cubic strontium titanium oxide (space group Pm-3m) by GGA-PBEsol => total energy with respect to the P4/mbm structure -0.040 meV per atom